Computed values

[r²SCAN+rVV10] a 4-layer stack of WSe2 in AbA BcB CbC BaB stacking, sites lettered from the bottom, anions in capitals: unit-cell parameter frozen at the single-layer value = 3.303 Å
[LDA] 5-layer stack of WS2 in AbA BaB CbC BcB CbC stacking, stacking notation starts at the bottom, capitals mark anions (remark: not checked against measurements): unit-cell parameter frozen at the single-layer value = 3.131 Å, ΔV (top vacuum − bottom vacuum) = 79.0 mV, OOP 2D polarization (positive when pointing up) = 0.699 pC/m
[r²SCAN+rVV10] 3-layer stack of InSe in AbbA BccB AbbA stacking, stacking notation starts at the bottom, capitals mark anions: unit-cell parameter frozen at the single-layer value = 4.005 Å
[optB86b-vdW] 5-layer MoS2 with AbA BcB AbA BcB AbA stacking, stacking notation starts at the bottom, capitals mark anions (remark: not checked against measurements): unit-cell parameter frozen at the single-layer value = 3.161 Å, interlayer binding energy per unit area per interface = 25.23 meV/Å², ΔV (top vacuum − bottom vacuum) = 0.0 mV, OOP 2D polarization (positive when pointing up) = 0.000 pC/m
[rev-vdW-DF2] a 4-layer stack of BN in Ab Bc Cb Bc stacking, sites lettered from the bottom, anions in capitals (remark: not checked against measurements): unit-cell parameter frozen at the single-layer value = 2.509 Å, interlayer binding energy per unit area per interface = 21.03 meV/Å², ΔV (top vacuum − bottom vacuum) = 138.4 mV, OOP 2D polarization (positive when pointing up) = 1.225 pC/m
[rev-vdW-DF2] 2 QL α-In2Se3 film (octahedral sides out, tetrahedral sides in) sheared from AcBbA BcCaB to AcBbA CaAbC stacking order, stacking notation starts at the bottom, capitals mark anions (remark: not checked against measurements; a layer's own planes slip at some shifts, so it may keep its form only by symmetry): unit-cell parameter frozen at the single-layer value = 4.057 Å, change in the electrostatic potential step (top vacuum minus bottom vacuum) = 21.1 mV, out-of-plane 2D switchable polarisation (magnitude of ΔP_z/2) = 0.093 pC/m
[optB86b-vdW] 3-layer stack of MoSi2N4 in AbBcBbA BcCaCcB CbBaBbC stacking, stacking notation starts at the bottom, capitals mark anions (remark: not checked against measurements): unit-cell parameter frozen at the single-layer value = 2.903 Å, interlayer binding energy per unit area per interface = 28.12 meV/Å², ΔV (top vacuum − bottom vacuum) = 137.5 mV, OOP 2D polarization (positive when pointing up) = 1.217 pC/m
[r²SCAN+rVV10] a stack of WSe2, MoSe2 and WSe2 (bottom to top) in AbA BcB CaC stacking, sites lettered from the bottom, anions in capitals, strained to a common lattice (remark: not checked against measurements): lattice constant a = 3.303 Å, biaxial strain ε applied to the WSe2 layer = -0.01 %, biaxial strain ε applied to the MoSe2 layer = 0.02 %, interlayer binding energy per unit area per interface = 21.64 meV/Å², ΔV (top vacuum − bottom vacuum) = -96.4 mV, OOP 2D polarization (positive when pointing up) = -0.854 pC/m
[optB86b-vdW] parallel-stacked bilayer H-MoTe2 sliding from AbA BcB to AbA CaC, vertical pressure P_z = 1 GPa, site labels in bottom-up order, uppercase anions (remark: not checked against measurements): unit-cell parameter frozen at the single-layer value = 3.518 Å, change in the electrostatic potential step (top vacuum minus bottom vacuum) = 142.6 mV, out-of-plane 2D switchable polarisation (magnitude of ΔP_z/2) = 0.631 pC/m, monolayer C11^2D = 89.4 N/m, monolayer C12^2D = 19.7 N/m
[r²SCAN+rVV10] 4-layer MoSe2 with AbA BcB CaC AcA stacking, stacking notation starts at the bottom, capitals mark anions: unit-cell parameter frozen at the single-layer value = 3.302 Å
[r²SCAN+rVV10] a 3-layer stack of GaS in AbbA BaaB AbbA stacking, sites lettered from the bottom, anions in capitals: unit-cell parameter frozen at the single-layer value = 3.576 Å
[LDA] a stack of MoS2, WS2 and MoS2 (bottom to top) in AbA BcB CaC stacking, sites lettered from the bottom, anions in capitals, strained to a common lattice (remark: not checked against measurements): lattice constant a = 3.124 Å, ΔV (top vacuum − bottom vacuum) = -161.7 mV, OOP 2D polarization (positive when pointing up) = -1.432 pC/m